Simulation summary

* α-quartz SiO2(10-10) with 7.6 vicinal silanols per 100 Å², etch step (*O)3Si(OH) + HCl(g) → (*O)2SiCl(OH) + *OH (HCl breaking the Si-O back bond), 1.31 nm² cell: r2SCAN+rVV10 energy of the highest occupied state of the initial slab, referenced to vacuum -8.50 eV, lowest unoccupied orbital energy of the initial slab on the absolute vacuum scale -2.06 eV, μ⊥(TS) − μ⊥(initial surface) per cell, positive toward the vacuum -0.21 e Å
* NH2/NH-terminated β-Si3N4(0001) (6.0 NH2/nm², 6.0 NH/nm²), etch step (*N)2(*NH)Si(OH) + H2O(g) + NH3(g) → (*N)(*NH)Si(OH)2 + *NH + NH3(g) (H2O breaking the Si-N back bond (to *N), with NH3 as the proton's relay), 1.50 nm² cell: r2SCAN+rVV10 energy of the highest occupied state of the initial slab, referenced to vacuum -4.49 eV, lowest unoccupied orbital energy of the initial slab on the absolute vacuum scale -0.58 eV, top of the slab's occupied states relative to vacuum at the end of the step, with any evolved gas removed -4.24 eV, lowest unoccupied orbital energy ε_LUMO of the slab relative to E_vac (post-step, any volatile product removed) -0.56 eV